According to r2SCAN ΔSCF, Zr_{Al}-H_{i} in corundum (aluminum oxide) (charge 0, atom: Al with 1 H at 1.79 Å and 6 O at 1.89 to 2.05 Å, 1.8 Å from the defect) (remark: such values missed their lab check, which had only other elements) has a ΔEB(Al 2p) relative to the perfect crystal of 0.11 eV, an initial-state Al 2p binding-energy shift with respect to the pristine crystal of 0.25 eV and a final-state term of the Al 2p CLS (referenced to the defect-free bulk) of -0.14 eV.

According to HSE06 ΔSCF, an Al atom (bonded to 3 N at 1.84 Å; 0.0 Å from the defect's centre; 1.2 Å into the Al0.25Ga0.75N from the interface at the metal face (0001) of Al0.25Ga0.75N) at an Al dangling bond (backed by three N) (charge +1; 1.2 Å into the Al0.25Ga0.75N from the interface at the metal face (0001) of Al0.25Ga0.75N) in a stack of Si3N4/Al0.25Ga0.75N (polar faces) (remark: atoms' shifts narrowly missed their lab check; one small model of the interface; the frozen core made Al's shifts 12% off in test molecules) has an Al 2p core-level shift relative to the mean binding energy inside defect-free Al0.25Ga0.75N of 1.30 eV.